Relaxed structures from a DFT study of N on C's site at the C core of the 30° Shockley partial in SiC (F-43m)

They can include metastable forms and reference structures, such as a clean host or a free molecule. Learned potentials proposed many of the starting structures, and made any amorphous part.

The defect in the dipole's cell (C287NSi288, charge +1), relaxed in r2SCAN:
576
Lattice="16.4965 -15.1155 0.7512 15.6266 15.1155 -0.6638 0 0 12.3218" pbc="T T T"
C 9.607 7.228 -0.272
Si 20.34 5.345 -0.167
C 20.321 7.227 -0.172
Si 11.405 7.853 -0.189
Si 22.091 7.859 -0.228
C 11.424 9.748 -0.168
C 16.852 2.197 -0.055
Si 13.272 2.824 -0.091
Si 18.617 2.829 -0.08
C 13.222 4.71 -0.142
C 18.572 4.714 -0.124
Si 15.004 5.336 -0.122
C 14.987 7.225 -0.132
Si 16.767 7.849 -0.128
C 16.773 9.741 -0.104
Si 13.219 10.37 -0.107
Si 18.549 10.356 -0.124
C 18.574 12.262 -0.072
Si 11.661 0.299 0.041
Si 16.935 0.311 0.031
C 13.271 12.262 -0.037
Si 15.067 12.896 -0.019
C 9.959 -0.363 0.115
Si 9.99 -2.254 0.229
Si 20.633 -2.188 0.179
C 22.521 -5.334 0.318
C 24.323 -2.76 0.334
Si 8.253 -4.816 0.367
Si 24.316 -4.681 0.388
C 8.269 -2.991 0.363
C 6.461 -5.387 0.453
Si 4.703 -2.268 0.542
N 4.734 -0.343 0.648
Si 26.15 -2.173 0.653
Si 3.05 0.316 0.742
C 31.691 -0.323 0.843
Si 29.931 0.318 0.896
C 3.256 2.187 0.912
C 26.307 -0.285 0.954
Si 5.059 2.832 0.976
Si 26.524 2.895 1.136
C 5.099 4.713 1.059
C 26.545 4.767 1.169
Si 6.906 5.322 1.191
Si 8.709 7.874 1.241
C 7.339 -0.494 1.251
C 8.781 2.144 1.319
C 24.753 2.349 1.257
C 10.523 4.701 1.329
Si 22.994 5.388 1.287
C 22.982 7.258 1.295
Si 10.568 2.811 1.385
Si 21.272 2.845 1.401
C 15.902 4.71 1.427
C 21.235 4.73 1.365
Si 12.315 5.334 1.382
Si 17.677 5.338 1.416
C 12.304 7.225 1.365
C 17.657 7.224 1.407
Si 19.431 7.847 1.379
Si 14.092 7.85 1.405
C 14.107 9.742 1.432
C 19.429 9.734 1.399
Si 15.891 10.367 1.448
C 23.089 -0.309 1.491
C 14.178 2.194 1.472
C 19.515 2.205 1.465
Si 15.951 2.824 1.473
C 15.936 12.259 1.508
Si 17.717 12.888 1.502
C 12.519 -0.325 1.617
C 17.844 -0.318 1.583
Si 8.993 0.273 1.572
Si 14.278 0.309 1.582
Si 19.6 0.32 1.551
Si 24.729 0.529 1.592
C 14.406 -12.903 1.692
Si 16.186 -12.271 1.671
C 16.233 -10.383 1.731
Si 18.017 -9.755 1.743
Si 16.22 -4.719 1.739
C 16.172 -2.834 1.688
Si 12.609 -2.211 1.706
Si 17.942 -2.203 1.684
Si 12.69 -9.736 1.779
C 12.69 -7.856 1.797
C 18.033 -7.866 1.765
Si 14.465 -7.231 1.766
Si 19.82 -7.237 1.801
C 14.446 -5.347 1.753
C 19.811 -5.348 1.781
Si 10.888 -4.736 1.816
Si 21.598 -4.711 1.829
C 10.852 -2.852 1.78
C 21.558 -2.823 1.764
Si 7.36 -2.304 1.842
Si 23.335 -2.158 1.785
C 23.416 -7.887 1.919
Si 9.135 -7.248 1.897
C 9.123 -5.377 1.909
C 25.221 -5.331 1.964
Si 5.572 -4.766 2.006
C 5.582 -2.873 2.031
Si 27.026 -4.726 2.112
Si 5.816 0.286 2.134
C 27.068 -2.833 2.188
Si 28.884 -2.216 2.262
C 2.216 -0.331 2.267
Si 0.448 0.315 2.321
C 29.035 -0.322 2.414
Si 27.299 0.324 2.503
C 5.983 2.149 2.502
C 27.381 2.226 2.645
Si 25.661 5.386 2.732
Si 7.825 2.749 2.785
Si 23.891 2.949 2.825
C 7.811 4.663 2.768
C 23.876 4.802 2.815
Si 9.609 5.322 2.842
C 9.608 7.228 2.809
C 22.164 2.225 2.941
C 13.218 4.706 2.939
Si 20.342 5.348 2.913
C 14.987 7.223 2.948
C 20.323 7.232 2.907
Si 11.404 7.855 2.892
Si 22.092 7.868 2.851
C 11.421 9.751 2.913
Si 22.224 0.332 3.042
C 11.48 2.183 2.967
C 16.855 2.197 3.024
Si 13.267 2.819 2.991
Si 18.619 2.831 3
C 18.573 4.716 2.955
Si 15.002 5.334 2.959
Si 16.768 7.849 2.953
C 16.777 9.74 2.977
Si 13.216 10.371 2.975
Si 18.555 10.362 2.96
C 13.262 12.264 3.046
C 18.599 12.257 3.009
C 15.189 -0.321 3.127
C 20.486 -0.31 3.119
Si 11.583 0.303 3.132
Si 16.944 0.311 3.109
Si 15.057 12.896 3.065
C 17.067 -12.907 3.199
Si 18.858 -12.278 3.215
C 13.509 -2.84 3.245
C 18.854 -2.833 3.249
Si 15.272 -2.206 3.216
C 9.782 -0.343 3.212
Si 13.53 -12.265 3.252
C 13.568 -10.376 3.303
C 18.909 -10.39 3.281
Si 20.701 -9.76 3.34
Si 15.346 -9.748 3.281
C 15.355 -7.861 3.302
Si 11.802 -7.235 3.35
Si 17.135 -7.234 3.302
C 11.785 -5.357 3.341
C 17.121 -5.347 3.288
Si 13.552 -4.723 3.294
Si 18.902 -4.719 3.304
Si 9.944 -2.22 3.313
Si 20.629 -2.194 3.264
C 10.031 -7.864 3.41
C 20.722 -7.866 3.355
Si 22.517 -7.237 3.432
C 22.523 -5.33 3.398
C 24.333 -2.75 3.41
C 6.452 -5.366 3.532
Si 8.217 -4.736 3.453
Si 24.319 -4.677 3.467
C 8.175 -2.814 3.451
Si 4.76 -2.248 3.628
Si 26.18 -2.185 3.73
C 4.946 -0.351 3.69
Si 3.145 0.309 3.812
C 31.666 -0.323 3.925
C 26.423 -0.317 4.046
Si 29.911 0.318 3.984
Si 24.775 0.528 3.957
C 3.262 2.197 3.989
Si 5.069 2.816 4.054
C 5.104 4.708 4.131
Si 26.538 2.903 4.221
C 24.782 2.343 4.342
C 26.551 4.772 4.251
Si 6.907 5.322 4.268
Si 8.709 7.875 4.321
C 8.75 2.127 4.417
C 10.517 4.693 4.412
C 21.233 4.731 4.445
Si 22.992 5.392 4.373
C 12.302 7.222 4.445
C 22.98 7.261 4.375
C 19.512 2.206 4.545
Si 10.555 2.798 4.473
Si 21.268 2.847 4.484
C 15.903 4.71 4.507
Si 12.312 5.33 4.463
Si 17.677 5.337 4.496
C 17.656 7.222 4.488
Si 14.091 7.849 4.485
Si 19.43 7.846 4.461
C 14.106 9.74 4.511
C 19.427 9.728 4.483
Si 15.891 10.366 4.527
C 23.198 -0.272 4.596
Si 14.282 0.309 4.644
Si 19.589 0.32 4.641
C 14.181 2.194 4.55
Si 15.953 2.824 4.552
C 15.936 12.258 4.583
Si 17.719 12.893 4.57
C 12.528 -0.328 4.666
C 17.836 -0.318 4.668
C 14.399 -12.902 4.772
Si 16.181 -12.27 4.752
C 16.231 -10.381 4.811
Si 18.016 -9.752 4.823
C 18.033 -7.863 4.845
Si 14.465 -7.23 4.848
C 14.445 -5.346 4.836
Si 16.22 -4.719 4.821
C 10.852 -2.857 4.835
C 16.17 -2.834 4.771
C 21.574 -2.809 4.844
Si 12.609 -2.213 4.773
Si 17.94 -2.203 4.766
Si 8.93 0.263 4.823
Si 12.693 -9.733 4.861
C 12.692 -7.853 4.88
Si 19.821 -7.234 4.882
C 19.815 -5.342 4.862
Si 10.888 -4.738 4.883
Si 21.605 -4.704 4.91
Si 23.364 -2.14 4.873
C 23.417 -7.886 4.998
Si 9.135 -7.249 4.958
C 9.123 -5.381 4.955
C 25.22 -5.33 5.045
Si 5.57 -4.769 5.102
C 5.574 -2.898 5.149
Si 7.336 -2.296 5.104
Si 27.024 -4.726 5.197
C 27.063 -2.834 5.281
C 2.205 -0.325 5.319
Si 28.878 -2.21 5.351
Si 0.451 0.316 5.382
Si 5.725 0.298 5.369
C 29.012 -0.315 5.516
Si 27.253 0.337 5.603
C 5.956 2.18 5.603
C 7.338 -0.489 5.68
C 27.38 2.231 5.731
C 7.808 4.674 5.849
Si 25.656 5.389 5.812
Si 7.8 2.764 5.873
Si 23.896 2.907 5.894
C 23.88 4.781 5.89
Si 9.606 5.325 5.923
C 9.608 7.23 5.888
Si 22.09 7.86 5.933
C 11.498 2.186 6.045
C 22.161 2.227 6.016
C 13.222 4.71 6.019
C 18.572 4.714 6.037
Si 15.004 5.336 6.039
Si 20.34 5.345 5.994
C 14.986 7.223 6.029
C 20.321 7.226 5.989
Si 16.766 7.848 6.033
Si 11.405 7.854 5.972
C 11.424 9.748 5.993
Si 18.546 10.359 6.038
Si 22.259 0.344 6.104
C 16.852 2.196 6.106
Si 13.273 2.825 6.07
Si 18.617 2.829 6.081
C 16.771 9.736 6.057
Si 13.219 10.37 6.054
C 18.568 12.247 6.09
C 13.269 12.262 6.124
Si 15.066 12.897 6.142
C 15.172 -0.32 6.211
C 20.503 -0.304 6.183
Si 11.667 0.301 6.202
Si 16.935 0.311 6.192
C 17.065 -12.905 6.275
Si 13.529 -12.265 6.336
Si 18.857 -12.272 6.289
C 13.498 -2.835 6.326
C 18.857 -2.831 6.328
Si 15.265 -2.205 6.297
Si 20.633 -2.187 6.34
C 9.972 -0.362 6.276
C 13.569 -10.376 6.385
C 18.908 -10.385 6.358
Si 20.703 -9.764 6.416
Si 15.346 -9.748 6.362
C 15.356 -7.862 6.382
C 20.723 -7.869 6.434
Si 11.797 -7.231 6.431
Si 17.137 -7.234 6.382
C 11.775 -5.35 6.423
C 17.122 -5.347 6.368
Si 13.547 -4.72 6.375
Si 18.904 -4.717 6.384
Si 9.988 -2.252 6.39
C 10.022 -7.851 6.491
Si 22.517 -7.239 6.511
C 22.521 -5.333 6.479
Si 8.252 -4.815 6.527
Si 24.316 -4.68 6.549
C 8.271 -2.993 6.522
C 24.323 -2.759 6.495
C 6.461 -5.388 6.614
Si 4.703 -2.234 6.708
Si 26.151 -2.173 6.814
C 4.734 -0.336 6.818
Si 3.047 0.322 6.904
C 31.687 -0.322 7.004
C 26.309 -0.285 7.115
Si 29.93 0.318 7.056
C 3.237 2.211 7.074
Si 5.056 2.824 7.135
C 5.099 4.714 7.22
Si 26.525 2.895 7.297
C 26.546 4.767 7.33
C 7.367 -0.5 7.42
C 24.753 2.349 7.418
Si 6.905 5.323 7.351
Si 22.994 5.389 7.448
Si 8.709 7.875 7.402
C 8.784 2.146 7.478
Si 10.567 2.812 7.545
C 10.525 4.702 7.49
C 21.235 4.73 7.526
Si 12.315 5.335 7.542
C 12.304 7.225 7.526
C 22.981 7.259 7.457
Si 19.431 7.848 7.539
C 14.179 2.195 7.634
C 19.515 2.205 7.626
Si 15.951 2.824 7.634
Si 21.272 2.845 7.562
C 15.902 4.71 7.588
Si 17.677 5.338 7.577
C 17.657 7.223 7.568
Si 14.092 7.85 7.566
C 14.106 9.741 7.593
C 19.429 9.731 7.56
Si 15.89 10.367 7.607
C 17.844 -0.318 7.744
C 23.09 -0.309 7.652
Si 9.001 0.271 7.731
Si 14.279 0.31 7.744
Si 19.6 0.32 7.712
C 15.934 12.259 7.67
Si 17.716 12.892 7.654
Si 16.184 -12.27 7.832
C 16.172 -2.834 7.849
Si 17.942 -2.203 7.845
C 12.522 -0.325 7.78
Si 24.73 0.53 7.752
C 14.404 -12.902 7.853
C 16.232 -10.382 7.892
Si 18.017 -9.752 7.903
Si 12.691 -9.736 7.94
C 18.033 -7.864 7.926
Si 14.465 -7.231 7.926
C 14.446 -5.347 7.914
C 19.812 -5.347 7.942
Si 16.22 -4.719 7.899
C 10.852 -2.851 7.942
C 21.558 -2.822 7.925
Si 12.609 -2.21 7.867
Si 23.335 -2.158 7.946
C 12.691 -7.856 7.958
Si 19.82 -7.237 7.962
Si 10.887 -4.734 7.977
Si 21.599 -4.711 7.99
Si 7.358 -2.302 8.001
C 23.416 -7.885 8.08
Si 9.135 -7.247 8.058
C 9.122 -5.377 8.071
C 25.221 -5.33 8.125
Si 5.573 -4.764 8.169
C 5.587 -2.889 8.199
Si 27.027 -4.726 8.273
C 27.068 -2.833 8.349
Si 5.802 0.279 8.274
Si 28.885 -2.216 8.423
C 2.191 -0.327 8.437
Si 0.442 0.317 8.486
C 29.037 -0.321 8.577
Si 27.3 0.324 8.665
C 5.987 2.153 8.668
C 27.381 2.226 8.807
Si 7.817 2.749 8.94
C 7.813 4.665 8.927
Si 25.661 5.386 8.893
Si 23.891 2.949 8.986
C 23.876 4.802 8.976
Si 9.608 5.322 9.002
C 9.608 7.228 8.969
Si 22.093 7.867 9.014
C 11.48 2.184 9.128
C 22.164 2.226 9.102
C 13.218 4.706 9.1
C 18.573 4.716 9.117
Si 15.002 5.335 9.12
Si 20.342 5.348 9.074
C 14.987 7.223 9.109
C 20.323 7.232 9.069
Si 16.768 7.849 9.113
Si 11.404 7.855 9.053
C 16.777 9.74 9.137
C 11.422 9.751 9.074
Si 13.216 10.371 9.135
Si 18.555 10.362 9.115
Si 22.224 0.332 9.203
C 16.855 2.197 9.185
Si 13.266 2.819 9.152
Si 18.619 2.83 9.161
C 13.262 12.264 9.208
C 18.599 12.258 9.166
Si 15.058 12.896 9.224
C 15.189 -0.321 9.289
C 20.486 -0.31 9.28
Si 11.585 0.303 9.294
Si 16.944 0.311 9.271
C 17.061 -12.904 9.361
Si 13.53 -12.265 9.413
Si 18.852 -12.27 9.369
C 18.906 -10.383 9.445
Si 15.346 -9.749 9.442
C 17.121 -5.348 9.449
C 13.509 -2.84 9.406
C 18.854 -2.833 9.41
Si 15.272 -2.206 9.377
Si 20.629 -2.194 9.425
C 9.785 -0.342 9.377
C 13.568 -10.376 9.465
Si 20.702 -9.761 9.5
C 15.355 -7.861 9.463
C 20.723 -7.867 9.517
Si 11.802 -7.235 9.511
Si 17.136 -7.234 9.463
C 11.785 -5.357 9.502
Si 13.553 -4.723 9.455
Si 18.902 -4.719 9.465
Si 9.945 -2.219 9.475
C 10.031 -7.864 9.571
Si 22.517 -7.237 9.592
C 22.523 -5.33 9.559
Si 8.218 -4.736 9.614
Si 24.319 -4.677 9.628
C 8.176 -2.814 9.615
C 24.333 -2.749 9.571
C 6.452 -5.367 9.697
Si 4.76 -2.246 9.778
Si 26.18 -2.185 9.891
C 4.939 -0.351 9.891
Si 3.141 0.309 9.958
C 31.667 -0.323 10.094
Si 29.911 0.318 10.15
Si 24.775 0.528 10.118
C 3.259 2.198 10.144
C 26.423 -0.317 10.207
Si 5.066 2.812 10.204
C 5.106 4.704 10.295
Si 26.538 2.902 10.383
C 26.551 4.772 10.412
Si 6.907 5.32 10.427
C 24.782 2.343 10.503
Si 22.992 5.391 10.534
C 22.981 7.26 10.537
Si 8.709 7.874 10.482
C 8.744 2.126 10.579
Si 10.553 2.797 10.633
Si 21.268 2.846 10.645
C 10.516 4.692 10.572
C 21.233 4.731 10.606
Si 12.311 5.329 10.623
C 12.302 7.222 10.606
C 17.657 7.223 10.649
Si 14.092 7.849 10.646
Si 19.43 7.845 10.621
C 19.426 9.73 10.644
C 14.181 2.194 10.711
C 19.512 2.206 10.707
Si 15.952 2.824 10.713
C 15.903 4.71 10.668
Si 17.677 5.337 10.657
C 14.107 9.741 10.672
Si 15.892 10.367 10.685
C 15.939 12.26 10.744
Si 17.72 12.891 10.722
C 12.526 -0.328 10.829
C 17.836 -0.318 10.829
C 23.198 -0.273 10.757
Si 14.282 0.308 10.806
Si 19.589 0.32 10.802
C 14.399 -12.902 10.935
Si 16.181 -12.27 10.913
C 16.171 -2.834 10.932
Si 12.61 -2.213 10.934
Si 17.94 -2.203 10.927
C 16.231 -10.381 10.974
Si 18.015 -9.752 10.985
Si 12.694 -9.734 11.022
C 12.692 -7.854 11.041
C 18.033 -7.863 11.008
Si 14.466 -7.23 11.009
Si 19.821 -7.234 11.043
C 14.446 -5.347 10.997
C 19.815 -5.342 11.023
Si 10.889 -4.738 11.044
Si 16.22 -4.719 10.982
C 10.853 -2.857 10.997
C 21.574 -2.809 11.005
Si 23.364 -2.14 11.034
Si 8.927 0.265 10.98
Si 9.135 -7.25 11.119
C 9.123 -5.38 11.117
Si 21.605 -4.704 11.071
C 23.416 -7.887 11.159
C 25.219 -5.33 11.206
Si 5.569 -4.773 11.263
C 5.571 -2.887 11.314
Si 7.34 -2.301 11.262
Si 27.024 -4.727 11.358
C 27.063 -2.834 11.443
Si 28.878 -2.21 11.512
C 2.23 -0.326 11.491
Si 0.456 0.316 11.548
Si 5.729 0.295 11.511
C 29.011 -0.315 11.68
Si 27.252 0.337 11.765
C 5.94 2.158 11.775
C 7.318 -0.495 11.854
C 27.38 2.231 11.893
Si 7.801 2.759 12.038
C 7.803 4.668 12.01
Si 25.656 5.388 11.973
Si 23.896 2.907 12.055
C 23.88 4.78 12.051
Si 9.605 5.322 12.084
C 11.496 2.184 12.206
C 22.161 2.227 12.177
C 20.503 -0.304 12.343
Si 22.259 0.344 12.265
C 17.07 -12.907 12.437
Si 18.861 -12.277 12.443
C 15.172 -0.32 12.372
Si 13.529 -12.265 12.497
C 13.569 -10.376 12.546
C 18.91 -10.391 12.523
Si 15.346 -9.749 12.523
C 15.356 -7.862 12.544
Si 17.136 -7.234 12.544
C 17.122 -5.347 12.529
Si 13.548 -4.721 12.536
Si 18.903 -4.718 12.545
C 13.499 -2.836 12.488
C 18.857 -2.831 12.488
Si 15.265 -2.205 12.458
Si 20.704 -9.765 12.576
C 20.723 -7.871 12.596
Si 11.798 -7.231 12.592
C 11.776 -5.35 12.584
C 10.022 -7.852 12.652
Si 22.517 -7.24 12.672
